According to r2SCAN with the coupling to phonons, LiYCu2Ge2 (P-3m1) has a r2SCAN electronic specific heat coefficient γ, including any spin-orbit correction of 7.00 mJ/(mol K²).